Computed values

- unsupported 12-cation-layer HfO₂ (011) slab cleaved from the antipolar Pbca phase, indexed with a = 10.0 Å, b = 5.2 Å, c = 5.0 Å, no adsorbates: r2SCAN+rVV10 (remark: not checked against measurements) in-plane surface stress τ in the direction of the 7.25 Å cell vector (positive in tension) 5.79 N/m, surface stress in the in-plane direction orthogonal to the 7.25 Å edge of the surface cell (positive values tensile) -0.73 N/m, absolute value of the shear surface stress τxy with x parallel to the 7.25 Å lattice vector 1.75 N/m